Computed values

## Ir1 O7 Sr3 Ti1 [I4mm, no. 107]
DFT (r2SCAN) results
mean atoms-in-molecules (AIM) charge on Sr: 1.61 e
mean atoms-in-molecules (AIM) charge on Ti: 2.32 e
mean atoms-in-molecules (AIM) charge on Ir: 1.81 e
mean atoms-in-molecules (AIM) charge on O: -1.28 e

## Al1 Ca1 La1 Rh2 [Imm2, no. 44]
DFT (r2SCAN) results
mean atoms-in-molecules (AIM) charge on Ca: 1.34 e
mean atoms-in-molecules (AIM) charge on La: 1.30 e
mean atoms-in-molecules (AIM) charge on Rh: -1.94 e
mean atoms-in-molecules (AIM) charge on Al: 1.24 e

## Ag3 Sn1 Te2 [C2/m, no. 12]
r2SCAN+rVV10 results
mean atoms-in-molecules (AIM) charge on Ag: 0.13 e
mean atoms-in-molecules (AIM) charge on Sn: 0.44 e
mean atoms-in-molecules (AIM) charge on Te: -0.41 e

## La7 Nb3 O30 W4 [P-1, no. 2]
DFT (r2SCAN) results
mean atoms-in-molecules (AIM) charge on La: 2.25 e
mean atoms-in-molecules (AIM) charge on Nb: 2.81 e
mean atoms-in-molecules (AIM) charge on W: 3.08 e
mean atoms-in-molecules (AIM) charge on O: -1.22 e

## B1 Nb1 Ni1 [C2/m, no. 12]
DFT (r2SCAN) results
mean atoms-in-molecules (AIM) charge on Nb: 1.33 e
mean atoms-in-molecules (AIM) charge on Ni: -0.43 e
mean atoms-in-molecules (AIM) charge on B: -0.91 e

## Cl6 Cs1 Mn1 Y1 [P312, no. 149]
r2SCAN+U+rVV10 results
mean atoms-in-molecules (AIM) charge on Cs: 0.90 e
mean atoms-in-molecules (AIM) charge on Y: 2.19 e
mean atoms-in-molecules (AIM) charge on Mn: 1.46 e
mean atoms-in-molecules (AIM) charge on Cl: -0.76 e

## O4 Sn3 Sr1 [P-62c, no. 190]
DFT (r2SCAN) results
mean atoms-in-molecules (AIM) charge on Sr: 1.64 e
mean atoms-in-molecules (AIM) charge on Sn: 1.27 e
mean atoms-in-molecules (AIM) charge on O: -1.36 e

## Po1 Y1 [Fm-3m, no. 225]
r2SCAN+rVV10 results
mean atoms-in-molecules (AIM) charge on Y: 1.56 e
mean atoms-in-molecules (AIM) charge on Po: -1.56 e

## Ba5 Si2 Te1 [I4/mcm, no. 140]
DFT (r2SCAN) results
mean atoms-in-molecules (AIM) charge on Ba: 1.02 e
mean atoms-in-molecules (AIM) charge on Si: -1.73 e
mean atoms-in-molecules (AIM) charge on Te: -1.56 e

## Li6 Ni2 O7 [P-1, no. 2]
r2SCAN+U results
mean atoms-in-molecules (AIM) charge on Li: 0.89 e
mean atoms-in-molecules (AIM) charge on Ni: 1.53 e
mean atoms-in-molecules (AIM) charge on O: -1.20 e

## La4 O12 Zr3 [P1, no. 1]
DFT (r2SCAN) results
mean atoms-in-molecules (AIM) charge on La: 2.13 e
mean atoms-in-molecules (AIM) charge on Zr: 2.66 e
mean atoms-in-molecules (AIM) charge on O: -1.37 e

## Bi1 Sc6 Sn2 Te3 [C2/m, no. 12]
r2SCAN+rVV10 results
mean atoms-in-molecules (AIM) charge on Sc: 1.54 e
mean atoms-in-molecules (AIM) charge on Sn: -1.78 e
mean atoms-in-molecules (AIM) charge on Bi: -1.56 e
mean atoms-in-molecules (AIM) charge on Te: -1.38 e